r2SCAN+rVV10 predicts that C11H11NO5Zn (P-1) has a K/G of 2.17, a compressional wave velocity of 3.97 km/s, a shear wave velocity of 2.12 km/s, an average acoustic velocity of 2.37 km/s, a TD of 329 K and a κL,min of 0.99 W/m·K.